crystal & space group & system & method & remark & result \\
\hline
GaN (gallium(III) nitride) & - & V$_{Ga}$–Mg$_{Ga}$, net spin 1 μB at charge +1 and 0 μB at charge 0 & DFT-HSE06 & such energies were too low in their lab check & vertical transition energy for radiative electron capture, initial charge state +1 1.46 eV; Franck-Condon photoionization energy for electron release from charge 0 2.68 eV; classical (Franck-Condon) emission energy for radiative hole capture at charge 0 0.53 eV; vertical absorption energy for exciting a valence band electron to the defect at charge +1 1.75 eV \\
AlN (aluminum nitride) & - & V$_{N}$–Ge$_{Al}$, net spin 0 μB at charge +2 and 1 μB at charge +1 & HISS & such values missed their lab check & vertical transition energy for radiative electron capture, initial charge state +2 1.91 eV; Franck-Condon photoionization energy for electron release from charge +1 4.05 eV; classical (Franck-Condon) emission energy for radiative hole capture at charge +1 2.57 eV; vertical absorption energy for exciting a valence band electron to the defect at charge +2 4.71 eV \\
4H-silicon carbide & - & F$_{i}$–Cl$_{C}$, on the quasi-cubic site of C, net spin 0 μB at charge +2 and 1 μB at charge +1 & DD-r²SCAN & such values missed their lab check & vertical transition energy for radiative electron capture, initial charge state +2 0.68 eV; Franck-Condon photoionization energy for electron release from charge +1 1.87 eV; classical (Franck-Condon) emission energy for radiative hole capture at charge +1 1.63 eV; vertical absorption energy for exciting a valence band electron to the defect at charge +2 2.82 eV \\
theta-aluminium oxide & - & V$_{Al}$ defect, on the Al site with 4 O neighbours at a mean 1.77 Å, net spin 2 μB at charge -1 and 1 μB at charge -2, in a metastable form at charge -1 & HISS & such values missed their lab check & vertical transition energy for radiative electron capture, initial charge state -1 3.95 eV; Franck-Condon photoionization energy for electron release from charge -2 7.24 eV; classical (Franck-Condon) emission energy for radiative hole capture at charge -2 0.60 eV; vertical absorption energy for exciting a valence band electron to the defect at charge -1 3.88 eV \\
β-Ga2O3 & C2/m & Pd on Ga's site, on the Ga site with 6 O neighbours at a mean 2.00 Å, net spin 0 μB at charge +1 and 1 μB at charge 0 & DD-r²SCAN & such values missed their lab check & vertical transition energy for radiative electron capture, initial charge state +1 1.35 eV; Franck-Condon photoionization energy for electron release from charge 0 3.94 eV \\
beta-silicon nitride & #176 & Ti$_{Si}$–C$_{Si}$, net spin 0 μB at charge 0 and 1 μB at charge -1, in a metastable form at charge -1 & DFT-r2SCAN & such energies were too low in their lab check & vertical transition energy for radiative electron capture, initial charge state 0 1.17 eV; Franck-Condon photoionization energy for electron release from charge -1 2.58 eV; classical (Franck-Condon) emission energy for radiative hole capture at charge -1 2.41 eV; vertical absorption energy for exciting a valence band electron to the defect at charge 0 3.82 eV \\
C & Fd-3m & Sc on C's site, net spin 0 μB at charge +1 and 1 μB at charge 0 & DD-r²SCAN & the spin is unsure; may be a broken-symmetry spin state; such values missed their lab check & vertical transition energy for radiative electron capture, initial charge state +1 4.48 eV; Franck-Condon photoionization energy for electron release from charge 0 4.74 eV; classical (Franck-Condon) emission energy for radiative hole capture at charge 0 0.85 eV; vertical absorption energy for exciting a valence band electron to the defect at charge +1 1.11 eV \\
anatase titania & #141 & substitutional vanadium on the Ti site, net spin 0 μB at charge +1 and 1 μB at charge 0 & HISS & such values missed their lab check & vertical transition energy for radiative electron capture, initial charge state +1 1.10 eV; Franck-Condon photoionization energy for electron release from charge 0 3.40 eV \\
monoclinic ZrO2 & P21/c & Se on O's site, on the O site with 3 Zr neighbours at a mean 2.09 Å, net spin 1 μB at charge +1 and 0 μB at charge 0 & DFT-HSE06 & it has rearranged away from the named sites; one charge is never the lowest (negative U); the host also self-traps holes; such energies were too low in their lab check & classical (Franck-Condon) emission energy for radiative hole capture at charge 0 1.02 eV; vertical absorption energy for exciting a valence band electron to the defect at charge +1 3.26 eV \\
monoclinic InGaZnO$_4$ (IGZO) & #10 & V$_{In}$–Ga$_{Zn}$, with its cations ordered, on the In site with 6 O neighbours at a mean 2.19 Å, net spin 1 μB at charge +1 and 2 μB at charge 0, in a metastable form at charge +1 & HISS & may be a broken-symmetry spin state; one charge is never the lowest (negative U); the same atoms are lower as another defect; such values missed their lab check & vertical transition energy for radiative electron capture, initial charge state +1 1.38 eV; vertical absorption energy for exciting a valence band electron to the defect at charge +1 2.67 eV \\
monoclinic HfO2 & P21/c & N on O's site next to N on O's site, on the O site with 4 Hf neighbours at a mean 2.20 Å and the O site with 4 Hf neighbours at a mean 2.20 Å, net spin 0 μB at charge 0 and 1 μB at charge -1, in a metastable form at charge 0 & DFT-HSE06 & one charge is never the lowest (negative U); a lower electronic state was found; the host also self-traps holes; such energies were too low in their lab check & classical (Franck-Condon) emission energy for radiative hole capture at charge -1 0.42 eV \\
MgO (magnesia) & - & Ni$_{Mg}$ defect, net spin 0 μB at charge +2 and 1 μB at charge +1 & HISS & a lower electronic state was found; such values missed their lab check & vertical transition energy for radiative electron capture, initial charge state +2 5.42 eV; vertical absorption energy for exciting a valence band electron to the defect at charge +2 2.39 eV \\